Computed values

TS1 for Ga–As cleavage by HF in the GaAs cluster model Ga(OH)2(H2O)-AsH2 in aqueous solution, 1 further explicit water, etchant at 1 mol/L, a path on which the metal first binds the new group; at this point: Ga-F forms and 2 H transfers by B3LYP-D4/C-PCM => Ga-As distance (bond to the leaving group) 2.432 Å, magnitude of the imaginary frequency 236 cm-1, Ga-F distance (forming bond) 2.300 Å, angle between the forming bond and the bond to the leaving group 90 degrees